First-principles data

[rVV10] Al2IBr (C2/m) (remark: without LO-TO splitting): highest Γ-point phonon frequency = 480 cm^-1
[GGA-PBEsol] B2 MgY (Pm-3m) (remark: without LO-TO splitting): highest Γ-point phonon frequency = 229 cm^-1
[GGA-PBEsol] rhombohedral Co3Ge2 (R-3m) (remark: without LO-TO splitting): highest Γ-point phonon frequency = 370 cm^-1
[GGA-PBEsol] tetragonal MgCd2HgTe4 (I-42m) (remark: without LO-TO splitting): highest Γ-point phonon frequency = 247 cm^-1
[HSE06] KLaO2 (P63/mmc) (remark: without LO-TO splitting): highest Γ-point phonon frequency = 451 cm^-1
[GGA-PBEsol] rhombohedral Zr3N4 (zirconium(IV) nitride) (R-3m), ε_biax = +1.6% in the (0001) plane (remark: without LO-TO splitting): highest Γ-point phonon frequency = 659 cm^-1
[SevenNet-0 (machine-learned potential)] tetragonal Hf5Ni3 (P4/mmm) (remark: without LO-TO splitting): highest Γ-point phonon frequency = 129 cm^-1
[GGA-PBEsol] tetragonal Nb2CuSn (P4/mmm) (remark: without LO-TO splitting): highest Γ-point phonon frequency = 257 cm^-1